r2SCAN meta-GGA run on Mg4PdAg2 in R-3m, neutral Mg-on-Pd antisite, 28-atom cell, from the pure elements finished: defect formation energy = 1.5 eV
r²SCAN+D3(BJ) run on ordered Cs0.5Na0.5C in Pbcm, N_C (5-fold site), on 1 of 16 sublattice sites (remark: doubtful: the moment doesn't fit the electron count, so bands are partly filled on this k-mesh) finished: calculated widest band gap in the vicinity of the Fermi level = 3.137 eV, calculated HOMO-LUMO energy gap ΔEHL = 0.000 eV
r2SCAN meta-GGA run on Sr2PdO4 in Pbam, Cl substituting for O (next to 1 Pd), 1 in 16 finished: cell parameter a = 6.133 angstrom, cell parameter along the b axis = 9.871 angstrom, lattice constant c = 3.413 angstrom, d_avg (doped site to nearest atom) = 2.263 angstrom, atomic volume change ΔΩ/Ω0 = 4.085 %
vdW-DF-cx run on (10-10)-oriented Ti6CoS2 surface in P-62m, slab thickness = 11.6 Å finished: E_vac − EF = 3.1 eV
r2SCAN meta-GGA run on Mg3Ga in R-3m, (0001) surface, 9.9 Å film (remark: doubtful: the k-mesh, or the interpolation on it, may be too coarse) finished: mean density of states in a window of roughly ±0.2 eV centred on EF = 0.453 states/eV per atom
r²SCAN+D3(BJ) run on ordered GaTe0.25Se0.25S0.5 in Pm finished: V/N = 25 Å³ per atom
DFT (PBEsol) run on (001)-oriented IrPTe surface in P2_13, slab thickness = 15.1 Å finished: surface energy γ = 1.3 J/m²
HSE06 hybrid DFT run on LaAg2Al2 in Cmme, Li_Ag (4-fold site), on 1 of 12 sublattice sites finished: mean density of states in a window of roughly ±0.4 eV centred on EF = 0.493 states/eV per atom
r2SCAN meta-GGA run on Hf2Ta2C3N in Pmmm, C_i^×, 32 atoms per supercell finished: max. displacement of host atoms = 0.757 angstrom
rVV10 run on MnGeTe3 in R-3, nanosheet, 1 layer thick finished: magnetization M = 0.7 Bohr magnetons per atom
DFT (PBEsol) run on MnIr3 in P6_3/mmc (remark: not the ground state) finished: mean density of states in a window of roughly ±0.4 eV centred on EF = 1.026 states/eV per atom, spin polarization P close to the Fermi level = 39.48 %, shear modulus (VRH average) = 165.7 GPa, Young's modulus (Voigt–Reuss–Hill average) = 423.7 GPa, C11 = 584.0 GPa, C12 = 174.8 GPa
vdW-DF-C09 run on Y4Ir2Pd in R-3m, Lu_Y (7-fold site), on 1 of 16 sublattice sites (remark: doubtful: it includes the strain energy of another functional's geometry) finished: substitutional energy = -0.2 eV